Calculated properties

Q: What does harmonic transition-state theory on r²SCAN+rVV10//rev-vdW-DF2 give for the reaction Ni(dmap)2* → Ni(dmap)* + dmap* on Al/Ni-terminated NiAl(110) precovered with 1.8 CH3CH(CH2)CH3 per nm² (1.64 nm² cell, dmap: 1-dimethylamino-2-propoxide) (remark: the same calculation in rev-vdW-DF2 missed its lab check on clean surfaces' barriers; the path may rise further; only an estimate, as no saddle converged; may be too fast, as any rise to the separated fragments isn't counted; DFT didn't follow the whole path)?
A: The log10 k_fwd (s⁻¹) at 200 °C is 11.3, the log10 k_fwd (s⁻¹) at 300 °C is 11.7 and the log10 k_fwd (s⁻¹) at 400 °C is 11.9.

Q: What does harmonic transition-state theory on optB88-vdW//rev-vdW-DF2 give for the decomposition of HfNI3* into HfI3* and N* over Hf/N-terminated HfN(100) (remark: the same calculation in rev-vdW-DF2 missed its lab check on barriers; further bonds break past the saddle)?
A: The log10 k_fwd (s⁻¹) at 200 °C is -21.9, the log10 k_fwd (s⁻¹) at 300 °C is -15.8, the log10 k_fwd (s⁻¹) at 400 °C is -11.6 and the log10 of the reverse reaction rate per site in s⁻¹ at unit coverages and 300 °C is 8.4.